DFT results

| formula | case | functional | remark | result |
|---|---|---|---|---|
| Ge(100)-(2×1), with one H on each dimer atom | etch step (*Ge)2(*GeH)GeF + F2(g) → (*Ge)2GeF2 + *GeHF (F2 breaking the Ge-Ge dimer bond), 1.28 nm² cell | RPBE//r2SCAN+rVV10 | not checked against measurements | reaction energy from separated reactants to product -5.65 eV |
| LaF3 surface with (0001) orientation | ligand transfer F* + B(OCH3)3 → OCH3* + BF(OCH3)2, which hands OCH3 to a top La atom (originally bonded to 9 F), 1.33 nm² cell | r2SCAN+rVV10 | not checked against measurements; other bonds change too | reaction energy ΔE = E(separated products) − E(separated reactants) 0.42 eV; energy change on desorption of the gaseous product 1.18 eV |
| CH3CH(CH3)OH* dissociation to CH3CH(CH3)O* + H* at the (111) surface of platinum | - | rev-vdW-DF2 | not checked against measurements | reaction energy with each species adsorbed separately 0.38 eV |
| α-cristobalite SiO2(101) with 4.9 single silanols per nm² | reaction O-Al(iBu)2* → O-AlH(iBu)* + Me2C=CH2 (β-hydride elimination; following O-H* + Al(iBu)3 → O-Al(iBu)2* + isobutane; the grafted Al is bonded to one O and one OH of the surface), 1.63 nm² cell | HSE06-D3(BJ)//r2SCAN+rVV10 with a ωB97M-V cluster correction | not checked against measurements | energy of reaction including desorption of the gaseous product 2.05 eV; ΔE_r to the adsorbed state, before desorption 1.25 eV; energy required to desorb the gaseous product 0.79 eV |
| surface reaction between WF6* and AlH3* giving WF5* and AlH3F* on tungsten (110) | - | r2SCAN+rVV10//rev-vdW-DF2 | this method puts whole depositions too far uphill; an adsorbed state has a lower form, perhaps behind a barrier | reaction energy with each species adsorbed separately -3.14 eV |
| SiClCH3* dissociation to SiCH3* and Cl* on C54-phase TiSi2(131) with mixed Si/Ti termination (indexed with a < b < c) | - | rev-vdW-DF2 | not checked against measurements | reaction energy with each species adsorbed separately -0.97 eV |
| the reaction C2H2* → 2 CH* on Ir(100) | - | RPBE//rev-vdW-DF2 | not checked against measurements | reaction energy with each species adsorbed separately -0.44 eV |
| β-Ga2O3(010), hydroxylated, terminal OH 5.8 nm⁻², bridging OH 5.8 nm⁻² | reaction O-GaEt2* + O → O-GaEt(CH2CH2)* + OH (hydrogen abstraction by a radical; following O-H* + GaEt3 → O-GaEt2* + C2H6; the grafted Ga is bonded to one O and one OH of the surface), 1.37 nm² cell | rev-vdW-DF2//r2SCAN+rVV10 | not checked against measurements | net reaction energy including product desorption, from separated reactants to separated products -0.67 eV |
| La2O3 (0001) (hexagonal, hydroxylated, 10.0 OH/nm²) | reaction OH* + H2O2 → OOH* + H2O (surface group's replacement), 1.20 nm² cell | ωB97M-V//r2SCAN+rVV10 | not checked against measurements; the product isn't quite the equation's | net reaction energy including product desorption, from separated reactants to separated products -0.37 eV; pre-desorption reaction energy, from separated reactants to adsorbed products -0.67 eV; ΔE_des of the gaseous product 0.31 eV |
| otherwise H-covered Si(111) | reaction I* + H* → HI(g) (recombinative desorption) at two neighbouring top atoms (Si-I and Ge-H), 1.15 nm² cell | rev-vdW-DF2//r2SCAN+rVV10 | not checked against measurements | overall reaction energy, products separated 2.97 eV |
| the reaction SiCl2OCH3* → CH3O* + SiCl2* on Si-terminated ZrSi2(021) (axes c < a < b) | - | r2SCAN+rVV10//rev-vdW-DF2 | not checked against measurements | reaction energy with each species adsorbed separately -0.19 eV |
| glassy LaAlO3 | reaction La-O + CH3OH → La-OCH3 + H-O of one molecule with one La-O bond, at one 2.33 Å bond picked as typical, with the attacked La bonded to 7 O, and the leaving O to 1 Al and 2 La at angles of 98° and 131° to the bond | r2SCAN on r2SCAN+rVV10 geometries | the same calculation in r2SCAN+rVV10 missed its lab check on reaction energies; a learned potential made the glass; other bonds change too; the search is unsure in glasses with a metal; the attacked bond doesn't fully break; includes a lasting rearrangement of the glass | reaction energy relative to the gas-phase molecule and the pristine glass (negative = exothermic) 1.62 eV |